Computed values

At the HSE level, Zn3Cd3S2Te2Se2 (Pm) (remark: doubtful: it includes the strain energy of another functional's geometry) shows a mixing enthalpy with respect to Pm Cd3Zn3S2Se4 and Pm Cd3Zn3S2Te4 of 0.859 meV per atom.